Calculated properties

Crystal, System, Method, Remark, "Homogeneous-switching coercive field from the path's steepest slope, forward [MV/cm]", "Intrinsic coercive field from the maximum slope of the switching path, backward [MV/cm]"
polar orthorhombic (Pca21) Hf0.5Zr0.5O2 with Co on 6.25% of the cation sites and compensating vacancies on 3.12% of the O sites, "stress-free, one quasi-random Hf15Zr15Co2O62 cell, uniform polarization reversal through the tetragonal structure", DFT (PBEsol), the same calculation in r2SCAN+rVV10 missed its lab check; the tetragonal structure is distorted; real films switch at far lower fields, 12.8, 10.3